Task: estimate the HSE06 result for MgZr (P4/nmm).
Answer: density of states within about 0.2 eV of the Fermi level 0.502 states/eV per atom and mean Fermi velocity 4.981 10⁵ m/s

Q: What does r2SCAN+SOC give for the Cs_Rb defect in CuKRbAs (P21/m, monoclinic) (1/8 substitution) (remark: doubtful: it includes the strain energy of another functional's geometry)?
A: The substitution energy is 0.02 eV.

Task: estimate the rVV10 result for ordered Mo0.75W0.25SeS (Cm, monoclinic).
Answer: volume 20.0 Å³/atom

Task: estimate the r²SCAN result for Au2MgCaBa (I-4m2, tetragonal).
Answer: lattice constant a 4.620 Å and lattice constant c 13.13 Å

Task: estimate the PBEsol result for perovskite CuRbF3 (I4/mcm, tetragonal).
Answer: formation energy -2.07 eV/atom

Task: estimate the TASK result for a (110)-oriented film of Ga2Cs2As2O (approximately 8 Å thick, indexed in the ordered unit cell, with Rb on the outermost Cs sites).
Answer: electron affinity 0.66 eV

Task: estimate the rVV10 result for the H_O defect (site 3 of 3) in Cr2Ta2O11 (R-3m, rhombohedral) (1/22 substitution).
Answer: substitution energy 3.24 eV

Task: estimate the r²SCAN result for NiVGe(001) (Pnma, orthorhombic) (film 14.0 angstroms in thickness).
Answer: density of states within about 0.2 eV of the Fermi level 0.780 states/eV per atom